Computed values

| crystal | space group | system | theory | remark | result |
|---|---|---|---|---|---|
| Ru interstitial in a-GeSe2 | - | mean over cells' lowest sites | PBEsol on r2SCAN geometries | not checked against measurements; a learned potential made the glass; the guest binds to a flaw of the glass in some cells; an electronic state is unsure; inside a band | transition level above valence band (+2/+1) -0.02 eV |
| MoSi2 | I4/mmm | free-standing 1.13 nm thick (110) film, 5 atomic layers, with 5.6 N atoms/nm² adsorbed in an ordered layer on the top face, 300 K, current along [1-10] | PBEsol on rescaled r2SCAN geometries | not checked against measurements | ballistic conductance per width (Fermi level shifted by -0.2 eV) 3.10 G₀/nm; ballistic conductance per width (Fermi level shifted by -0.1 eV) 2.93 G₀/nm; ballistic conductance per width (Fermi level shifted by +0.1 eV) 4.84 G₀/nm; ballistic conductance per width (Fermi level shifted by +0.2 eV) 5.20 G₀/nm |
| SiHCH3* → CH3* + SiH* on Si-terminated C54-TiSi2(111) | - | - | harmonic transition-state theory on rev-vdW-DF2 | this method missed its lab check on barriers | log10 of the forward rate constant in s⁻¹ (200 °C) -2.2; log10 of the forward rate constant in s⁻¹ (300 °C) 0.2; log10 of the forward rate constant in s⁻¹ (400 °C) 2.0; log10 of the backward rate constant in s⁻¹ (300 °C, per site at unit coverages) 3.5 |
| amorphous Si3N4 with 4.3×10¹⁴ cm⁻² NH2 and 4.3×10¹⁴ cm⁻² NH | - | reaction benzaldehyde → C7H6O* (in which the surface's Si-N bond parts), 1.16 nm² cell | HSE06-D3(BJ)//r2SCAN+rVV10 | not checked against measurements; its edge-sharing tetrahedra may be unusually reactive; one patch of a glass that a learned potential made; the slab has a lower form | reaction energy (from the separated reactants to the adsorbed products, with the surface annealed) -1.54 eV |
| gaseous GaCl(NH2)2 | - | name: diamidochlorogallium | ωB97X-D3(BJ) | - | zero-point energy 1.412 eV; lowest harmonic wavenumber 128 cm-1; highest harmonic wavenumber 3736 cm-1 |
| tetragonal (P42/nmc) ZrO2 with Ti on 6.25% of the cation sites | - | clamped to the polar phase's (111) plane at +1% biaxial strain, in its own lowest orientation, one quasi-random Zr30Ti2O64 cell | r²SCAN | the same calculation in r2SCAN+rVV10 missed its lab check | energy relative to the polar Pca21 film 15.7 meV per formula unit |
| cubic rhodium | Fm-3m, No. 225 | chlorine interstitial, most stable site, Cl next to 6 Rh, Cl taken from Cl2 gas | RPBE on rescaled r2SCAN geometries | not checked against measurements; the small cell strains the interstitial, raising its energy | solution energy (without zero-point energy) 5.30 eV; solution energy (with zero-point energy from r2SCAN) 5.36 eV |
| Cl at the Σ19 (116)[1-10] symmetric tilt grain boundary in bcc Mo | - | 1.63 solute atoms per nm² | r²SCAN | this method missed its lab check | segregation energy from its most stable site in bulk Mo (negative if bound) (most stable site) -3.20 eV |